As measured, SnTe (Fm-3m) has a zone-centre TO phonon of 25.8 cm⁻¹ (rock salt, 4 K). With BEEF-vdW, we obtain for rock-salt SnTe [Fm-3m] (remark: negative for an imaginary frequency, so the structure is unstable in this method; without LO-TO splitting) a top zone-centre optical mode of -58 cm^-1.
With optB88-vdW, we obtain for the potassium niobium oxide KNb3O8 [Cmcm] (remark: without LO-TO splitting) a top zone-centre optical mode of 964 cm^-1.
Calculations on the calcium aluminum oxide Ca12Al14O33 [I-4] with AM05 (remark: without LO-TO splitting) yield a top zone-centre optical mode of 911 cm^-1.
With LAK, we obtain for the bismuth manganese telluride Bi2MnTe4 [R-3m] (remark: without LO-TO splitting) a top zone-centre optical mode of 147 cm^-1.